At the DFT (PBEsol) level, strontium copper tantalum sulfide (SrCuTaS4) [P2_1/m] shows a volume of 25.0 Å³ per atom.
According to MACE-MPA-0 (machine-learned potential), SrCa2Ga2 [P4/mbm] (remark: doubtful: it relaxed to a cell whose proportions differ from the given one's by over 8%) has a volume of 30.0 Å³ per atom.
According to DFT (r2SCAN), strontium silver oxide (SrAgO2) [C2/m] has a volume of 15.4 Å³ per atom.
According to r2SCAN+D3(BJ), ordered Hf0.25Zr0.75Se3 [Cm] has a volume of 23.9 Å³ per atom.
At the rev-vdW-DF2 level, Ge3SeS2 [Ima2] shows a volume of 22.2 Å³ per atom.
At the PET-OMat-S (machine-learned potential) level, intermetallic Pd2Ni [Immm] shows a volume of 13.9 Å³ per atom.
At the DFT (r2SCAN) level, Ni2Cu3AlIn4 [Cm] shows a volume of 15.9 Å³ per atom.
At the PET-OMat-S (machine-learned potential) level, palladium gold tin antimonide (PdAu2Sn2Sb2) [C2/m] shows a volume of 24.0 Å³ per atom.
At the DFT (r2SCAN) level, ZrAgAl [P-62m] shows a volume of 18.7 Å³ per atom.
At the DFT (r2SCAN) level, NbWTi4Si2C8 [Pm] shows a volume of 12.5 Å³ per atom.
According to r2SCAN+rVV10, intermetallic W4Cr9 [R-3m] has a volume of 12.8 Å³ per atom.
At the PET-OMat-S (machine-learned potential) level, intermetallic Pt5Al [P4/mmm] shows a volume of 15.2 Å³ per atom.
According to MACE-MPA-0 (machine-learned potential), ordered Rh7Si0.5Ge0.5 [Fmm2] has a volume of 14.0 Å³ per atom.
At the hybrid DFT (HSE06) level, K4AgAuBr10 [P4mm] shows a volume of 34.3 Å³ per atom.
At the DFT (PBEsol) level, Cu3AgCd2Ge2S4Se4 [C2] shows a volume of 21.7 Å³ per atom.
At the r2SCAN+D4 level, beryllium mercury sulfide (BeHgS2) [R3m] shows a volume of 19.4 Å³ per atom.